Simulation summary

[ωB97M-V/SMD//B3LYP-D4] first intermediate in the aqueous cleavage of the Si-N bond of Si(NH2)2F-NHSiH3 (a cluster model of silicon nitride) by HF with HCl, 3 further explicit waters, etchant at 1 mol/L, its parts already together, associative path; at this point: adduct: Wiberg bond order between the central Si and the leaving N = 0.81, IAO net charge q(Si) of the central atom = 1.86 e, net atomic charge of the leaving N from IAO population analysis = -1.18 e
[ωB97M-V/SMD//B3LYP-D4] the first transition state in the aqueous cleavage of the Si-N bond of Si(OH)3-NH2 (a cluster model of silicon nitride) by OH⁻, 4 further explicit waters, etchant at 1 mol/L, associative path; at this point: Si-O forms and H transfer: Wiberg bond order between the central Si and the leaving N = 0.75, IAO net charge q(Si) of the central atom = 1.86 e, net atomic charge of the leaving N from IAO population analysis = -1.03 e, Si-O Wiberg bond order (forming bond) = 0.18
[ωB97M-V/SMD//B3LYP-D4] first transition state in the aqueous cleavage of the Si-N bond of Si(NH2)3-NH2 (a cluster model of silicon nitride) by water (helped by F⁻), 3 further explicit waters, etchant at 1 mol/L, associative path; at this point: Si-O forms: Wiberg bond order between the central Si and the leaving N = 0.55, IAO net charge q(Si) of the central atom = 1.75 e, net atomic charge of the leaving N from IAO population analysis = -0.80 e, Si-O Wiberg bond order (forming bond) = 0.12
[ωB97M-V/SMD//B3LYP-D4] second transition state in the aqueous cleavage of the Si-N bond of Si(OH)3-N(SiH3)2 (a cluster model of silicon nitride) by H3PO4 with H3O⁺, 3 further explicit waters, etchant at 1 mol/L, its parts already together, associative path; at this point: Si-N breaks: Wiberg bond order between the central Si and the leaving N = 0.18, IAO net charge q(Si) of the central atom = 1.90 e, net atomic charge of the leaving N from IAO population analysis = -1.14 e
[ωB97M-V/SMD//B3LYP-D4] first transition state in the aqueous cleavage of the Si-N bond of Si(OSiH3)2(NH2)-NHSiH3 (a cluster model of silicon oxynitride) by acid hydrolysis with H3O⁺, 3 further explicit waters, etchant at 1 mol/L, associative path; at this point: Si-O forms: Wiberg bond order between the central Si and the leaving N = 0.80, IAO net charge q(Si) of the central atom = 1.84 e, net atomic charge of the leaving N from IAO population analysis = -1.17 e, Si-O Wiberg bond order (forming bond) = 0.20
[ωB97M-V/SMD//B3LYP-D4] the second intermediate in the aqueous cleavage of the Si-N bond of SiF3-NH2 (a cluster model of silicon nitride) by H3PO4, 3 further explicit waters, etchant at 1 mol/L, associative path; at this point: adduct: Wiberg bond order between the central Si and the leaving N = 0.48, IAO net charge q(Si) of the central atom = 2.03 e, net atomic charge of the leaving N from IAO population analysis = -0.79 e, Wiberg bond index of the newly formed Si–O bond = 0.64
[ωB97M-V/SMD//B3LYP-D4] the second transition state in the aqueous cleavage of the Si-N bond of Si(OH)3-N(SiH3)2 (a cluster model of silicon nitride) by water (helped by H3PO4), 3 further explicit waters, etchant at 1 mol/L, associative path; at this point: H transfer: Wiberg bond order between the central Si and the leaving N = 0.39, IAO net charge q(Si) of the central atom = 1.85 e, net atomic charge of the leaving N from IAO population analysis = -1.09 e
[ωB97M-V/SMD//B3LYP-D4] intermediate in the aqueous cleavage of the Si-N bond of Si(OH)3-NH2 (a cluster model of silicon nitride) by H3PO4, 2 further explicit waters, etchant at 1 mol/L, associative path; at this point: adduct: Wiberg bond order between the central Si and the leaving N = 0.42, IAO net charge q(Si) of the central atom = 1.86 e, net atomic charge of the leaving N from IAO population analysis = -0.77 e
[ωB97M-V/SMD//B3LYP-D4] first TS of Si-N bond scission by H3PO4 in aqueous solution (Si(NH2)2F-NHSiH3 cluster model of silicon nitride), 1 further explicit water, etchant at 1 mol/L, associative path; at this point: Si-O forms: Wiberg bond order between the central Si and the leaving N = 0.85, IAO net charge q(Si) of the central atom = 1.89 e, net atomic charge of the leaving N from IAO population analysis = -1.20 e, Si-O Wiberg bond order (forming bond) = 0.07
[ωB97M-V/SMD//B3LYP-D4] third intermediate in the aqueous cleavage of the Si-N bond of SiF3-NHSi(OH)3 (a cluster model of silicon nitride) by OH⁻, 3 further explicit waters, etchant at 1 mol/L, associative path; at this point: adduct: Wiberg bond order between the central Si and the leaving N = 0.36, IAO net charge q(Si) of the central atom = 1.93 e, net atomic charge of the leaving N from IAO population analysis = -0.97 e
[ωB97M-V/SMD//B3LYP-D4] the first intermediate in the aqueous cleavage of the Si-N bond of Si(NH2)2F-NHSiH3 (a cluster model of silicon nitride) by HF, 6 further explicit waters, etchant at 1 mol/L, associative path; at this point: adduct: Wiberg bond order between the central Si and the leaving N = 0.79, IAO net charge q(Si) of the central atom = 1.86 e, net atomic charge of the leaving N from IAO population analysis = -1.18 e
[ωB97M-V/SMD//B3LYP-D4] fourth intermediate in the aqueous cleavage of the Si-N bond of Si(NH2)3-NHSiF3 (a cluster model of silicon nitride) by water (helped by H3PO4), 3 further explicit waters, etchant at 1 mol/L, associative path; at this point: adduct: Wiberg bond order between the central Si and the leaving N = 0.42, IAO net charge q(Si) of the central atom = 1.75 e, net atomic charge of the leaving N from IAO population analysis = -1.01 e, Wiberg bond index of the newly formed Si–O bond = 0.74